| crystal | system | method | remark | binding energy offset of the zinc 2p3/2 photoemission peak from the substrate's own peak [eV] | initial-state term of ΔEB(Zn 2p3/2) relative to the substrate line [eV] |
|---|---|---|---|---|---|
| ZnO(0001) (wurtzite, hydroxylated, 5.6 bridging OH/nm²) | surface Zn atom (bonded to 3 O, and to F of the adsorbate; 1.5 Å below the adsorbate-free surface's top heavy atom) beside intact adsorbed BF3, coverage 0.92 per nm² | r2SCAN ΔSCF on r2SCAN+rVV10 geometries | its lab check passed, but had no case like this; the slab has an unscreened polarization field; the slab's own field lowers the top's lines by roughly 0.2 eV against the substrate's; a bond of the surface opens | 0.38 | 0.12 |